LiScTiCoCu2Al3 (Pm) by PET-OMat-S (machine-learned potential) → bulk elastic modulus 96 GPa
Co2Al2Si (P-3m1) by r2SCAN → elastic stiffness c33 323.5 GPa, elastic stiffness c44 119.2 GPa, isotropic Poisson ratio (VRH) 0.249, longitudinal acoustic velocity (polycrystalline average) 7.769 km/s, polycrystalline shear wave velocity 4.493 km/s, Debye temperature (elastic) 637.0 K
In2CN2O2 (P63/mmc) by r2SCAN → ρ_calc 5.707 g cm⁻³, mean distance to the closest neighbouring atom 1.735 angstrom, lattice constant a 3.500 angstrom, c 16.55 angstrom, ⟨d⟩ from the In site to its 7 NNs 2.302 angstrom
ordered Cd0.6Mg0.4Se0.8Te0.2 (R3m) by PET-OMAD-S+D3(BJ) (machine-learned potential) → formation energy from the elements -0.7 eV per atom
LiB3S5 (P1) by HSE06 → me* 1.20 m_0
Cu2FeAlO4 (P-3m1), under biaxial strain of +1% in the (10-10) plane by PBEsol → density of electronic states g(E) within roughly 0.2 eV on either side of the Fermi level 0.415 states/eV per atom, spin polarisation of the electronic states near the Fermi level -99.83 %, highest spin magnetic moment among all atomic sites 0.999 μB, average in-plane normal stress (+ tensile, − compressive) 3.822 GPa
Re2CrMn3 (R-3m) by RPA@r2SCAN (remark: doubtful: it includes the strain energy of another functional's geometry) → formation energy from the elements 0.0 eV per atom
RbKNaCuF6 (F-43m) by HSE06 → magnetization M 0.2 μ_B/atom
La4CoBiSb (Amm2) by HSE06 → computed E_gap 0.0 eV
TaSi2 (tantalum disilicide) (Cmcm), using the ZrSi2 cell parameters by HSE12s+SOC → computed E_gap 0.0 eV; vs experiment: unstrained TaSi2 (P6222): band gap 0 eV (a metal, no gap)
Pd4Ag2AlZn (P4/mmm) by PBEsol → computed E_gap 0.0 eV
ordered Si3.5Ge0.5C3 (R3m), at 3 GPa by LDA → mean atomic volume 11 Å^3/atom
Pd2B (Pnnm), -2.4% uniaxial strain along [010], other dimensions held by PBEsol → density of electronic states g(E) within roughly 0.2 eV on either side of the Fermi level 0.264 states/eV per atom, strain energy 6.605 meV atom⁻¹, σ (uniaxial, tension positive) -6.640 GPa
MgTaRuAu (F-43m) by vdW-DF3-opt2 → mean atomic volume 16 Å^3/atom
HfTiZrS3Se3 (R3) by SCAN0 → computed E_gap 1.9 eV
MgNb2S4 (Imm2), at 4 GPa by PBEsol → mean atomic volume 17 Å^3/atom
CsKNaAs (P-3m1) by r2SCAN0 → computed smallest valence-to-conduction band gap at the same k-point 1.713 eV
Ti3Ga (I4/mmm), +2% biaxial strain in the (001) plane by r2SCAN → out-of-plane strain ε⊥ for the (001) orientation -1.783 %
Pd4CoIr7 (C2) by MACE-MPA-0 (machine-learned potential) (remark: without LO-TO splitting) → top zone-centre optical mode 217 cm⁻¹
VSn2PtS8 (P-3m1), ferromagnetic (10-10) planes stacked antiferromagnetically by r2SCAN+rVV10 → mean atomic volume 21 Å^3/atom
AgTaO3 (Pm-3m), on the lattice of KTaO3 by BLYP → bulk elastic modulus 177 GPa
Ca2FeO3 (Immm) by vdW-DF2 (remark: doubtful: it includes the strain energy of another functional's geometry) → formation energy from the elements -2.7 eV per atom
Cl (Pbca) by r2SCAN-L → me* 3.17 m_0
Nb3GaC2 (P63/mmc) by SevenNet-0 (machine-learned potential) → formation energy from the elements -0.6 eV per atom